Simulation summary

Ba2Sn (Pnma), interstitial Ba, in the growth that favours it most
functional: r2SCAN with HSE06 band edges
midgap formation energy: 1.25 eV

CdSiSb2 (I-42d), Sb on Si's site, in the growth that favours it most
functional: r2SCAN+rVV10 with HSE06 band edges
remark: further charges may be stable
midgap formation energy: 0.61 eV